HSE06 on r2SCAN geometries predicts that an In atom (bonded to 5 O; 2.57 Å from the defect) at an O vacancy (charge +2; the missing O was bonded to 2 In and 1 Zn; nearest metals Zn at 2.0 Å, In at 2.5 Å, In at 2.6 Å, Zn at 2.8 Å and Zn at 3.0 Å) in amorphous InGaZnO<sub>4</sub> quenched at 270 K/ps (remark: such values missed their lab check, which had only other elements; a learned potential made the glass; includes a lasting rearrangement of the glass) has a C_Q(¹¹⁵In) of -372 MHz.